DFT results

Crystal & Space group & Theory & Remark & Mixing energy relative to CaS and CaO in the Fm-3m structure [meV atom⁻¹] \\
\hline
Ca4SO3 & Pm-3m & r2SCAN+D3(BJ) & doubtful: it includes the strain energy of another functional's geometry & 269.5 \\
Ca2SO & P4/mmm & PBEsol & doubtful: the cell and its end members may not have kept one structure & 277.8 \\